DFT results

| Formula | Case | Theory | Remark | Result |
|---|---|---|---|---|
| AlAs (F-43m) at a substitutional Zn doping level of 6.8×10²⁰ cm⁻³ (Al-site dopant fraction x = 3.12%) | regularly spaced neutral dopants, constrained to the pristine r2SCAN cell, no SO coupling | LAK on r2SCAN geometries | not checked against measurements | relative band velocity at EF (doped/undoped, with the dopant-array band-folding correction) 0.99; band-unfolding weight on the Fermi surface 81 %; fraction of the band's weight on zinc at the Fermi surface 4.9 %; site-projected band weight at the Fermi surface (replaced atom, before doping) 0.6 % |
| AlAs (F-43m) with a substitutional magnesium concentration of 1.4×10²¹ cm⁻³ (6.25% of the aluminum sublattice) | regularly spaced neutral dopants, constrained to the pristine r2SCAN cell, no SO coupling | HSE06 on r2SCAN geometries | not checked against measurements | relative band velocity at EF (doped/undoped, with the dopant-array band-folding correction) 0.94; band-unfolding weight on the Fermi surface 78 %; fraction of the band's weight on magnesium at the Fermi surface 1.6 %; site-projected band weight at the Fermi surface (replaced atom, before doping) 1.1 % |
| AlSb (F-43m) at a substitutional C doping level of 2.7×10²⁰ cm⁻³ (Al-site dopant fraction x = 1.56%) | periodically repeated neutral impurity, at the pure host's r2SCAN+rVV10 lattice constants, SOC not included | LAK on r2SCAN geometries | not checked against measurements | CB velocity ratio (doped/undoped, corrected for zone folding, at the EF expected for 1 e⁻ per dopant) 0.87; spectral weight retained by the unfolded CB at the energy that one electron per dopant would fill it to 69 %; carbon admixture in the conduction band at the level reached if each dopant gave one electron 6.5 %; replaced-atom character of the undoped conduction band at the energy corresponding to a filling of one electron per dopant 0.7 % |
| GaN (P63mc) with P on 6.25% of the N sites (2.7×10²¹ cm⁻³) | periodic array of neutral dopants, at the undoped r2SCAN lattice, no spin-orbit coupling | HSE06 on r2SCAN geometries | not checked against measurements | CB velocity ratio (doped/undoped, corrected for zone folding, at the EF expected for 1 e⁻ per dopant) 1; spectral weight retained by the unfolded CB at the energy that one electron per dopant would fill it to 78 %; phosphorus admixture in the conduction band at the level reached if each dopant gave one electron 0.8 %; replaced-atom character of the undoped conduction band at the energy corresponding to a filling of one electron per dopant 4.1 % |
| P-4m2 phase of GaAlAs2 in which selenium substitutes for 6.25% of the arsenic atoms (1.4×10²¹ dopants per cm³) | ordered alloy, periodically repeated neutral dopants, lattice constants fixed at the undoped r2SCAN values, no SOC | HSE06 on r2SCAN geometries | not checked against measurements | relative band velocity at EF (doped/undoped, with the dopant-array band-folding correction) 0.98; band-unfolding weight on the Fermi surface 95 %; fraction of the band's weight on selenium at the Fermi surface 4.4 %; site-projected band weight at the Fermi surface (replaced atom, before doping) 2.5 % |
| ZnSe (F-43m) at a substitutional As doping level of 6.9×10²⁰ cm⁻³ (Se-site dopant fraction x = 3.12%) | regularly spaced neutral dopants, constrained to the pristine r2SCAN cell, no SO coupling | TASK on r2SCAN geometries | not checked against measurements; the mass is rough, as the band is strongly mixed | relative band velocity at EF (doped/undoped, with the dopant-array band-folding correction) 0.96 |
| 2H-WS2 (P63/mmc) substitutionally doped with tellurium to 3.7×10²⁰ cm⁻³ (1% of the sulfur sites) | layered crystal in bulk form, neutral dopant superlattice, r2SCAN+rVV10 cell parameters of the undoped host, SOC excluded | LAK on r2SCAN+rVV10 geometries | not checked against measurements | CB velocity ratio (doped/undoped, corrected for zone folding, at the EF expected for 1 e⁻ per dopant) 1.01; spectral weight retained by the unfolded CB at the energy that one electron per dopant would fill it to 99 %; tellurium admixture in the conduction band at the level reached if each dopant gave one electron 0.8 %; replaced-atom character of the undoped conduction band at the energy corresponding to a filling of one electron per dopant 0.3 % |
| BP (F-43m) with a substitutional silicon concentration of 2.7×10²¹ cm⁻³ (6.25% of the boron sublattice) | regularly spaced neutral dopants, constrained to the pristine r2SCAN cell, no SO coupling | HSE06 on r2SCAN geometries | not checked against measurements | relative band velocity at EF (doped/undoped, with the dopant-array band-folding correction) 1.01; band-unfolding weight on the Fermi surface 97 %; fraction of the band's weight on silicon at the Fermi surface 5.8 %; site-projected band weight at the Fermi surface (replaced atom, before doping) 2.4 % |